First-principles data

* GeSb2Se4 (#119): GGA-PBE atomic volume 27 Å^3/atom
* Li5BiO (#216), P = 2 GPa: r²SCAN+D4 atomic volume 16 Å^3/atom
* CrAsS4, nanosheet, biaxial in-plane strain ε = +2.25%: LDA+U (remark: not the ground state) maximum spin magnetic moment on a single atom 3.121 μ_B
* Ti3Mo3Co7 (#160): PET-OMat-S (machine-learned potential) formation energy -0.2 eV/atom
* EuBi2O4Br (#123), (001) in-plane biaxial strain of +2.4%, no out-of-plane cell relaxation: GGA-PBE net magnetic moment μ 0.8 μB/atom
* Ga5AlN5P (Cm), -0.5% uniaxial strain along [010]: GGA-PBE a 12.28 Å, b 3.301 Å, c-axis length 7.930 Å, theoretical density 5.121 g/cc, avg. NN distance rNN 1.988 Å, shortest N nearest-neighbour distance 1.927 Å
* PbZrO2Se (#123), constrained to the BaZrO2Se lattice: GGA-PBE elastic stiffness coefficient c33 156.6 GPa, elastic stiffness coefficient c44 25.99 GPa, Poisson's ratio (Voigt–Reuss–Hill average) 0.262, speed of sound (longitudinal, polycrystalline) 4.700 km/s, transverse sound velocity vt of the polycrystalline aggregate 2.668 km/s, θD from elastic constants 323.9 K
* YNbSe2Te2 (#187): vdW-DF-cx density of states within about 0.2 eV of the Fermi energy 0.962 states/eV per atom